Simulation summary

Calculations on Nb on Zr's site next to interstitial H in monoclinic ZrO2 (P21/c) (charge +1, spin 1/2, about C1 symmetry, nucleus: Zr with 7 O at 2.05 to 2.28 Å, 3.43 Å from the atom with the most spin) with r2SCAN on HSE06 geometries (remark: not checked against measurements) yield a ⁹¹Zr quadrupole coupling constant C_Q of -24.5 MHz.